Calculated properties

Calculations on the Si_C–V_C center in cubic diamond (C) (charge -1, spin 1/2, about C2h symmetry, nucleus: C with 4 C at 1.53 to 1.55 Å, 2.46 Å from the atom with the most spin, mean of 4 alike) with PBEsol on HSE06 geometries yield an isotropic ¹³C hyperfine coupling a of 6.52 MHz, an axial ¹³C hyperfine coupling b (A∥ = a + 2b) of 1.97 MHz and a net spin on the atom (in its Voronoi cell) of 0.013 electrons.